Calculations on interstitial H near the interface of amorphous Al2O3 on SnO(001) (d = 5.3 Å from interface 2 into SnO, 1 O bond(s) for q = +1, 2 Sn bond(s) for q = -1) with HSE06+D3(BJ) (remark: one site in one model; a metastable level; this method missed its lab check) yield a thermodynamic charge transition level ε(0/-1) referenced to the SnO valence band maximum of 0.23 eV, a (0/-1) charge transition level below the CBM of SnO of 0.01 eV, an E(0/-1) − EV, with EV of amorphous Al2O3 of 3.47 eV and a trap level (0/-1) below EC of a-Al2O3 of 1.97 eV.